Crystal; Symmetry; System; Functional; Remark; Result
La2Au3Al4Si2; Cmmm; neutral B interstitial, 33-site supercell; PBEsol; -; average DOS within approximately ±0.4 eV of the Fermi level 0.333 states/eV per atom
LaPd2GeSb(110) slab; P4/nmm; thickness t = 8.9 Å; r²SCAN; -; average DOS within approximately ±0.2 eV of the Fermi level 0.555 states/eV per atom
AcOH(110) slab; F-43m; thickness t = 8.3 Å; TM; -; E_vac − E_VBM 4.19 eV
HfWTi2C4; R-3m; C-site P (next to 3 Hf and 3 Ti), 1 out of 16; r2SCAN-L; doubtful: it includes the strain energy of another functional's geometry; energy of substitution 1.21 eV